First-principles data

single Al adatom on 1.5% biaxially tensile-strained Ru(0001) / RPBE (remark: not checked against measurements) / minimum activation energy for surface diffusion by hopping: 0.193 eV
InAs (F-43m) with Pb on 1.56% of the In sites (2.8×10²⁰ cm⁻³), periodic array of neutral dopants, at the undoped r2SCAN+rVV10 lattice / r2SCAN meta-GGA (remark: not checked against measurements) / mean lattice strain Δa/a on cell relaxation: 0.130 % / solute lattice expansion coefficient (linear strain per solute number density): 4.67 Å3 / computed bandgap shift caused solely by the dopants' lattice strain: -0.021 eV
amorphous multicomponent oxide with In, Ga and Zn cations in a mole ratio of 5:1:3, O atom (bonded to 2 In and 1 Zn; to 3 In and 1 Zn without the defect; 3.06 Å from the defect) at interstitial H (charge -1; as a hydroxyl; nearest metals In at 2.5 Å, In at 2.6 Å, In at 2.6 Å, Ga at 2.7 Å and Zn at 3.0 Å) / r2SCAN meta-GGA (remark: not checked against measurements; a learned potential made the glass; it may ionize in a larger cell; metals trap two of the electrons, and in HSE06 such forms are almost never as stable as charge +1; without the cell's charged background, about 0.2 eV higher per unit of positive charge; with the core hole its sign may differ) / initial-state oxygen 1s core-electron binding energy minus its mean value in the film without defects: -0.07 eV / initial-state O 1s core-level binding energy shift relative to the same atom in the defect-free structure: -0.25 eV
O interstitial in amorphous In-Ga-Zn-O (In:Ga:Zn = 2:3:1), site that relaxes to a peroxide ion in charge state 0, with one O bonded to Ga at 1.90 Å and In at 2.16 Å and the second O to Ga at 1.94 Å and Zn at 2.18 Å / HSE06 hybrid DFT (remark: a learned potential made the glass; not checked against measurements, and a related check on crystals missed; a single hole may be bound too weakly; one site in one model; includes a lasting rearrangement of the glass) / (0/−) CTL below the CBM: 0.92 eV / (−/2−) CTL below the CBM: 1.84 eV / acceptor ionization energy (0/−): 1.67 eV / (−/2−) CTL above the VBM: 0.76 eV
IGZO (InGaZnO<sub>4</sub>) [P2/m], nitrogen-zinc pair (N<sub>O</sub>–Zn<sub>Ga</sub>), ordered-cation cell, O site, neighbours 2 Ga + 2 Zn, d<sub>avg</sub> = 1.99 Å, M = 2 μB (q = +2), M = 1 μB (q = +1), metastable at q = +1 / DD-r2SCAN (remark: one charge is never the lowest (negative U); such values missed their lab check) / Franck-Condon photoionization energy for electron release from charge +1: 3.01 eV / vertical emission energy for radiative capture of a hole by the defect in charge state +1: 1.07 eV / Franck-Condon photoionization energy for hole release from charge +2: 4.04 eV
YAG (Y3Al5O12) [Ia-3d], Ir on Y's site / DD-RSH-CAM / zero-phonon energy for electron capture at a centre of charge +1: 4.40 eV / reorganisation energy λ for electron capture by a centre of charge +1: 1.80 eV / ⟨ħω⟩ (e⁻ capture, initial q = +1): 73 meV / classical electron capture barrier ΔE<sub>b</sub> (initial charge +1): 0.94 eV / photoluminescence peak energy for radiative recombination of a conduction-band electron with the defect in charge state +1: 2.60 eV / FWHM at 300 K of the luminescence from electron capture by a centre of charge +1: 0.91 eV
low-cristobalite SiO<sub>2</sub>(101) (single-silanol coverage: 4.9 nm⁻²), band of the Si-O stretch of OH bonded to Si (mixed with the motion of the slab's own bonds; 3 modes per cell) at the reacting site after the step Mo(CO)6 → Mo(CO)5* + CO, 1.6 nm² surface cell / r2SCAN+rVV10 (remark: the product may have lower forms) / bond length averaged over the stretching bonds: 1.622 Å / bond-projected interatomic force constant in Cartesian coordinates: 27.8 eV/Å² / weight of the assigned motion in the band: 73 %
4H-silicon carbide [P6<sub>3</sub>mc], arsenic-chlorine pair (As<sub>Si</sub>–Cl<sub>C</sub>), 4H polytype, charge +2, on the Si site with 4 C at 1.89 to 1.90 Å and the C site with 4 Si at 1.89 Å, atom: C with 3 Si at 1.88 to 1.91 Å and 1 As at 1.91 Å, 1.9 Å from the defect / PBEsol ΔSCF on r2SCAN geometries (remark: such values missed their lab check) / C 1s BE shift referenced to the same crystallographic site in the pristine host: 1.18 eV / C 1s core-level binding energy shift relative to the average over C sites in the perfect crystal: 1.16 eV
gaseous SiH2(NMe3), name: dihydrido(trimethylamine)silicon / G0W0@ωB97X-D3(BJ)//ωB97X-D3(BJ) (remark: not checked against measurements) / vertical ionization energy from occupied level 10 (counted from the HOMO, degenerate levels as one): 21.0 eV / vertical ionization energy from occupied level 11 (counted from the HOMO, degenerate levels as one): 23.9 eV / vertical ionization energy from occupied level 12 (counted from the HOMO, degenerate levels as one): 30.0 eV
boron nitride (BN) [F-43m], magnesium-vacancy pair (Mg<sub>B</sub>–V<sub>N</sub>), spin-1/2 defect with charge +1 in a roughly C_3v configuration / r2SCAN on HSE06 geometries / net unpaired spin on all boron atoms combined: 0.60 electrons / net unpaired spin on all magnesium atoms combined: 0.16 electrons / net unpaired spin on all nitrogen atoms combined: 0.24 electrons
N,Cl-codoped tetragonal ZrO<sub>2</sub> (P42/nmc) with anion-site fractions of 3.12% N and 3.12% Cl, fully relaxed Zr<sub>32</sub>O<sub>60</sub>N<sub>2</sub>Cl<sub>2</sub> supercell / HSE06 on r2SCAN+rVV10 geometries (remark: the same calculation in r2SCAN+rVV10 missed its lab check; the tetragonal cell is distorted, and is tetragonal only on average) / ΔE relative to the polar Pca2_1 phase: 25.2 meV per formula unit
layered hexagonal (held flat) Al0.75Sc0.25N with Mg on 4.17% of the cation sites and Si on 4.17% of the cation sites, stress-free, one quasi-random Al32Sc12Si2Mg2N48 cell / r2SCAN+rVV10 (remark: not checked against measurements) / E − E<sub>wz</sub>: 115.8 meV per formula unit